DFT results

crystal & functional & remark & length of the breaking Cl-Si bond in the transition state [angstrom] & magnitude of the imaginary vibrational wavenumber at the saddle point, slab kept rigid [cm-1] & transition-state net Bader charge of the adsorbate [e] & ZPE correction to E_a,fwd [eV] \\
\hline
the reaction cyclo[CH(SiCl)CHCHCHCH]* → cyclo[CH(Si)CHCHCHCH]* + Cl* on Ni/Si-terminated NiSi(010) (axes b < a < c) & rev-vdW-DF2 & - & 2.49 & 111 & -1.41 & -0.03 \\
chlorine loss from adsorbed SiCl2I (SiCl2I* → SiClI* + Cl*) on the Si/Ti-terminated C54-TiSi2(131) slab with bulk axes a < b < c & rev-vdW-DF2 & the saddle is mainly another motion than the bond's breaking; further bonds break past the saddle & 2.30 & 34 & -0.60 & 0.00 \\